First-principles data

Re(0001) (clean surface), ordered monolayer of the carboxylic acid C11H5F17O2 (R-COOH → RCOO* + ½ H2, R = 1H,1H,2H,2H-perfluorodecyl), surface density 3.81 molecules per nm², 1 in each cell by rev-vdW-DF2 → count of tail torsion angles in the gauche state 0 per cell, ⟨N_bonds⟩ (molecule–surface) 2 per molecule, average O–Re bond length (molecule–surface) 2.15 angstrom
Ni(111) (clean surface), ordered monolayer of the carboxylic acid C9H18O2 (R-COOH → RCOO* + ½ H2, R = octyl), surface density 3.85 molecules per nm², 1 in each cell by rev-vdW-DF2 → count of tail torsion angles in the gauche state 0 per cell, ⟨N_bonds⟩ (molecule–surface) 2 per molecule, average O–Ni bond length (molecule–surface) 1.94 angstrom
Ru(0001) (clean surface), ordered monolayer of the carboxylic acid C12H25NO2 (R-COOH → RCOO* + ½ H2, R = 11-aminoundecyl), surface density 3.97 molecules per nm², 1 in each cell by rev-vdW-DF2 → count of tail torsion angles in the gauche state 0 per cell, ⟨N_bonds⟩ (molecule–surface) 2 per molecule, average O–Ru bond length (molecule–surface) 2.10 angstrom
clean (001) surface of monoclinic ZrO2, ordered monolayer of the carboxylic acid C19H38O2 (R-COOH → RCOO* + H*, R = octadecyl, H* on a surface anion), surface density 3.73 molecules per nm², 1 in each cell by rev-vdW-DF2 (remark: includes a rearrangement of the surface) → count of tail torsion angles in the gauche state 0 per cell, ⟨N_bonds⟩ (molecule–surface) 3 per molecule, average O–Zr bond length (molecule–surface) 2.37 angstrom
hydroxylated wurtzite ZnO(0001), with 5.6 bridging OH per nm², ordered monolayer of the silanetriol C4H12O3Si (O-H* + R-Si(OH)3 → O-Si(OH)2R* + H2O, R = butyl), surface density 3.7 molecules per nm², 2 in each cell by rev-vdW-DF2 (remark: the polar slab has an unscreened field; the silanes aren't cross-linked; protons moved, so the layer isn't quite the equation's product; includes a rearrangement of the surface) → count of tail torsion angles in the gauche state 0 per cell, ⟨N_bonds⟩ (molecule–surface) 2.5 per molecule, average Si–O bond length (molecule–surface) 1.67 angstrom, average O–Zn bond length (molecule–surface) 2.01 angstrom
OH-saturated 4H-SiC(0001), each outermost Si carrying one OH, ordered monolayer of the aminosilane C12H29NSi (O-H* + R-SiMe2(NMe2) → O-SiMe2R* + HNMe2, R = octyl), surface density 3.05 molecules per nm², 1 in each cell by rev-vdW-DF2 (remark: on the hexagonally stacked one of this polytype's two terraces) → count of tail torsion angles in the gauche state 0 per cell, ⟨N_bonds⟩ (molecule–surface) 1 per molecule, molecule–substrate bond length d(Si–O) 1.68 angstrom
clean alpha-Al2O3 (1-102), ordered monolayer of the carboxylic acid C9H18O2 (R-COOH → RCOO* + H*, R = octyl, H* on a surface anion), surface density 2.74 molecules per nm², 2 in each cell by rev-vdW-DF2 → count of tail torsion angles in the gauche state 0 per cell, ⟨N_bonds⟩ (molecule–surface) 2 per molecule, average O–Al bond length (molecule–surface) 1.90 angstrom
Ag(111) (clean surface), ordered monolayer of the alkyne C10H18 (R-C≡CH → RCC* + ½ H2, R = octyl), surface density 3.97 molecules per nm², 2 in each cell by rev-vdW-DF2 → count of tail torsion angles in the gauche state 0 per cell, ⟨N_bonds⟩ (molecule–surface) 3.5 per molecule, average C–Ag bond length (molecule–surface) 2.36 angstrom